Simulation summary

SCAN gives Sr$_{2}$TiRuO$_{6}$ (space group Fm$\bar{3}$m) a N(E) within ~0.4 eV of E$_{F}$ of 0.208 states/eV per atom, a DOS spin polarization near E$_{F}$ of -98.01 % and a largest on-site spin moment of 1.416 Bohr magnetons.
DFT (PBEsol) gives CuYIn (space group P6$_{3}$/mmc) an incompressibility of 80 GPa.
DFT (PBEsol) gives TaVAsP (space group Imm2) (remark: without LO-TO splitting) a maximum zone-center phonon frequency (no LO-TO splitting) of 392 cm-1.
r2SCAN+SOC gives BaCu$_{3}$B$_{2}$ (space group P6/mmm) a mean atomic volume of 13.4 A^3/atom.
MS2 gives CaCdCu4 (space group F-43m) (remark: doubtful: it includes the strain energy of another functional's geometry) an E$_{form}$ of -0.11 eV atom⁻¹.
r2SCAN meta-GGA predicts that Pb$_{3}$Ta$_{2}$O$_{8}$ (space group R$\bar{3}$m) has a m$_{e}$* of 1.50 m_e.
DFT (PBEsol) gives HfCu$_{3}$Se$_{4}$ (space group P$\bar{4}$3m) an incompressibility of 36 GPa.
DFT (PBEsol) gives Pt3Ni2In (space group P4/mmm) (remark: without LO-TO splitting) a maximum zone-center phonon frequency (no LO-TO splitting) of 227 cm-1.
SevenNet-0 (machine-learned potential) predicts that SrCaPt$_{2}$Ga (space group Imm2) (-1.5% biaxial strain in the (010) plane, other dimensions held) (remark: without LO-TO splitting) has a maximum zone-center phonon frequency (no LO-TO splitting) of 186 cm-1.
PET-MAD-S 1.6 (machine-learned potential) predicts that Sc$_{4}$Zr$_{2}$ZnGaC$_{2}$ (space group I4/mmm) has a Debye temperature from elastic constants of 538.1 K.
SevenNet-l3i5 (machine-learned potential) predicts that Li$_{2}$CdIn (space group F$\bar{4}$3m) has a mean atomic volume of 19.6 A^3/atom.
PET-MAD-S 1.6+D3(BJ) (machine-learned potential) gives HfZrS4 (space group C2/m) (-4.5% uniaxial strain along [010]) an energy relative to the unstrained structure of 20.53 meV per atom and a uniaxial stress (tension positive) of -6.431 GPa.
DFT (PBEsol) gives Fe$_{3}$PtCo$_{2}$ (space group Cmmm) an incompressibility of 202 GPa.
DFT (PBEsol) gives Zr$_{3}$Ir$_{6}$FeCo$_{2}$ (space group C2/m) (remark: not the ground state) a crystallographic density D$_{x}$ of 15.31 g/cm3, an average distance from each atom to its closest neighbor of 2.712 Å, a lattice constant a of 9.425 Å, a length of lattice vector b of 5.498 Å, a cell parameter along the c axis of 6.700 Å and a lattice parameter β (conventional cell) of 90.94 °.
r2SCAN meta-GGA gives TiNbF$_{6}$ (space group Fm$\bar{3}$m) a mean atomic volume of 16.3 A^3/atom.
DFT (PBEsol) predicts that In$_{3}$Ga$_{5}$Sb$_{8}$ (space group I$\bar{4}$m2) has a polycrystalline longitudinal elastic wave velocity v$_{l}$ of 3.761 km/s, a transverse sound velocity v$_{t}$ of the polycrystalline aggregate of 2.071 km/s and a Debye temperature from elastic constants of 219.2 K.
r2SCAN meta-GGA gives Cs$_{2}$CN$_{2}$ (space group C2/m) a mean atomic volume of 24.3 A^3/atom.
DFT-LDA gives InAlAsSb (space group Pmm2) (at 1 GPa) (remark: doubtful: the gap is so narrow that the bands may be crossed or inverted) a computed lowest direct band-gap energy E$_{dir}$ of 0.142 eV.
DFT (PBEsol) predicts that NiGeO$_{3}$ (space group R$\bar{3}$) has a modulus of rigidity (Hill average) of 95.95 GPa, a VRH Young's modulus of 249.8 GPa, a second-order elastic constant C$_{11}$ of 371.6 GPa, a second-order elastic constant C$_{12}$ of 162.1 GPa, a second-order elastic constant C$_{13}$ of 133.2 GPa and a second-order elastic constant C$_{33}$ of 302.8 GPa.
DFT (PBEsol) predicts that Zr$_{2}$VAl$_{3}$ (space group R$\bar{3}$m) (+1.2% uniaxial strain along [0001]) has a lowest optical-branch frequency at the BZ center (negative for an imaginary mode) of 131.9 cm-1.
HSE06 hybrid DFT gives Mg3BN3 (space group P4/mmm) (+1% biaxial strain in the (001) plane) a computed lowest direct band-gap energy E$_{dir}$ of 1.396 eV.
AM05 predicts that LiAg$_{2}$Al$_{3}$O$_{6}$ (space group C2/m) has a m$_{e}$* of 0.58 m_e.
PET-OMAD-S (machine-learned potential) predicts that Li2CaPbBr6 (space group R3) has a lowest optical-branch frequency at the BZ center (negative for an imaginary mode) of 49.94 cm-1.
HISS predicts that Mn$_{2}$Ge (space group P6$_{3}$/mmc) has a N(E) within ~0.2 eV of E$_{F}$ of 0.460 states/eV per atom, a DOS spin polarization near E$_{F}$ of -39.02 % and a largest on-site spin moment of 4.504 Bohr magnetons.